Computed values

With LDA, we obtain for Zn on the Ru site (Zn_Ru) (site 2 of 2) in 9R-BaRuO3 (sublattice concentration 1/6) (remark: doubtful: it includes the strain energy of another functional's geometry) a substitution energy E_sub of 0.07 eV.
With r2SCAN, we obtain for a (1 0 0) slab of BaZnAlSi2 (I-4m2) (4.4 Å thick film) an electronic density of states near the Fermi level (within about 0.2 eV) of 0.773 states/eV per atom.
Calculations on Y on the Mg site (Y_Mg) in cubic MgO2 (sublattice concentration 1/16) with r2SCAN yield a cell parameter a of 4.882 Å, a mean dopant–neighbour distance over the 6 closest atoms of 2.245 Å and a ΔV_atom/V_atom of 2.965 %.
With HSE06, we obtain for Al on the Sn site (Al_Sn) in SnSi2As4 (P-42m) (sublattice concentration 1/4) a calculated largest energy gap near the Fermi level of 0.397 eV and a calculated E_gap (HOMO-LUMO) of 0.000 eV.
With PBEsol+DMFT, we obtain for a (10-10) slab of Ti3Co2Ga3 (P-62m) (5.7 Å thick film) a largest lasting magnetic moment of any d shell in the paramagnetic regime of 0.139 Bohr magnetons, a largest unscreened (instantaneous) d-shell local moment of 1.640 Bohr magnetons and a mass enhancement m*/m of 1.200.
With MACE-MPA-0 (machine-learned potential), we obtain for Co3SiGe (Cm) a mean atomic volume of 12.2 Å³ per atom.
With PBEsol, we obtain for the (100) surface of NiCu3 (I4/mmm) (3.6 Å film) a workfunction of 4.97 eV.
Calculations on the (10-10) surface of TaMoN2 (P-3m1) (12.4 Å film) with PBEsol yield a workfunction of 4.30 eV.
With r2SCAN, we obtain for Mg2Y3Au2AgIn (Amm2) a cell parameter a of 4.148 Å, a cell parameter along the b axis of 13.05 Å, a length of lattice vector c of 7.600 Å, a ρ_calc of 7.523 g/cm³, an avg. NN distance r_NN of 2.899 Å and a minimum distance between any two atoms of 2.766 Å.
With PBEsol, we obtain for Ti3Ni (Cmcm) a mean atomic volume of 14.8 Å³ per atom.
Calculations on La3Cu (P4/mmm) with r2SCAN+SOC yield a calculated band gap of 0.00 eV.
Calculations on a 2D form of TaMo2S6 (Cm) (N = 2 layers) with r2SCAN+D3(BJ) yield a calculated band gap of 0.00 eV.
With PET-OMat-S (machine-learned potential), we obtain for Mn2RuSn (F-43m) an E_f of 0.02 eV atom⁻¹.
With r2SCAN, we obtain for Hf8Zr2C7N (Pm) (intermediate pair) an electronic density of states near the Fermi level (within about 0.4 eV) of 0.287 states/eV per atom.
With r2SCAN, we obtain for a (1 1 0) slab of MgZrIrIn (F-43m) (4.6 Å thick film) a workfunction of 3.81 eV.
Calculations on Hg6SSe5 (C2) with LDA yield a calculated largest energy gap near the Fermi level of 0.845 eV and a calculated E_gap (HOMO-LUMO) of 0.845 eV.